Simulation summary

1. HfNS in P-3m1: r²SCAN+rVV10 density 8.08 g/cm³, energy above competing phases 192 meV/atom, cohesive energy 6.41 eV/atom
2. Ga in P4_2/mnm: DFT (r2SCAN) density 5.20 g/cm³, energy above competing phases 290 meV/atom, cohesive energy 2.55 eV/atom, states at Fermi level 0.37 per eV per atom; vs experiment: Ga (Cmce): density 5.9 g/cm³ (298 K, rounded value), cohesive energy 2.78 eV per atom (sublimation energy)
3. Cd4Zn3Be13Te20 in P-4m2: r²SCAN+rVV10 density 5.41 g/cm³, energy above competing phases 38 meV/atom, cohesive energy 3.22 eV/atom
4. Mg-Ir-Bi compound MgIrBi in F-43m: r²SCAN+rVV10 density 10.94 g/cm³, cohesive energy 4.15 eV/atom, states at Fermi level 0.67 per eV per atom
5. KCaCrO4F in Pna2_1: DFT (r2SCAN) density 2.41 g/cm³, energy above competing phases 51 meV/atom, cohesive energy 4.97 eV/atom
6. MgAs4 in P41212: DFT (r2SCAN) density 4.58 g/cm³, cohesive energy 2.94 eV/atom; vs experiment: density 4.62 g/cm³
7. calcium iridium oxide (Ca5Ir3O12) in P-62m: DFT (r2SCAN) density 6.57 g/cm³, energy above competing phases -27 meV/atom, cohesive energy 5.45 eV/atom, states at Fermi level 0.15 per eV per atom
8. Hf-Os-Ir-Ga compound HfOs2Ir2Ga3 in R3m: DFT (PBEsol) density 16.54 g/cm³, energy above competing phases 111 meV/atom, states at Fermi level 0.22 per eV per atom
9. lithium strontium aluminum antimonide (LiSrAlSb2) in P3m1: DFT (r2SCAN) density 4.31 g/cm³, energy above competing phases 41 meV/atom, cohesive energy 3.18 eV/atom
10. SrLu3AlSiO9 in P2_1/c: DFT (r2SCAN) density 6.79 g/cm³, energy above competing phases 45 meV/atom, cohesive energy 6.78 eV/atom
11. Tl2In2GaPb5 in P4/mmm: DFT (PBEsol) density 10.46 g/cm³, energy above competing phases 21 meV/atom, states at Fermi level 0.50 per eV per atom
12. ScCr(BO3)2 in R-3: r²SCAN+U density 3.81 g/cm³, energy above competing phases 2 meV/atom